WFeNi6 in P4/mmm, at 5 GPa / GGA-PBEsol / net magnetization 0.57 μB/atom